| Crystal | Case | Functional | Remark | Result |
|---|---|---|---|---|
| α-cristobalite SiO₂(101) surface with 4.9 single silanol groups per nm² | N atom (in C4H12N2Si; bonded to 2 C and Si; N-C 1.38 to 1.46 Å, N-Si 1.74 Å) of the adsorbed product of the step O-SiH(NMe2)2* + H → O-SiH(NMe2)(NMeCH2)* + H2 (earlier: SiH(NMe2)3 binds at O-H and loses NMe2 as HNMe2), surface coverage 0.61 nm⁻² | HSE06 ΔSCF on r2SCAN+rVV10 geometries | not checked against measurements; the product may have lower forms | N 1s core-level shift (CLS) referenced to N with 2 C and one Si as bonded neighbors in the free tris(dimethylamino)silane (3DMAS) molecule 1.02 eV |
| beta-N₄Si₃ | Va_{Si}, charge -2, on the N site with 3 Si at 1.73 Å, atom: N with 2 Si at 1.62 to 1.63 Å, 1.9 Å from the defect | r2SCAN ΔSCF | such values missed their lab check | nitrogen 1s core-electron binding energy minus its value at the same site in the defect-free lattice -3.57 eV; N 1s binding energy minus its site-averaged value in the defect-free lattice -3.47 eV; initial-state component of the nitrogen 1s XPS chemical shift, referenced to the same crystallographic site in the defect-free host -3.39 eV; ΔE_B(N 1s) due to final-state effects (vs. the same site in the pristine host) -0.18 eV |